When 1T-zirconium ditelluride (P-3m1) is calculated with r2SCAN meta-GGA, the calculated band-gap energy is 0.0 eV.